Computed values

amorphous InGaZnO4 of low density (5.53 g/cm³), O atom (bonded to 1 In, 1 Ga and 2 Zn at 1.91 to 2.15 Å), defect-free, quenched sample 5
functional: r2SCAN meta-GGA
remark: such values missed their lab check; a learned potential made the glass
¹⁷O QCC (C_Q): 2.06 MHz
quadrupole asymmetry parameter η: 0.71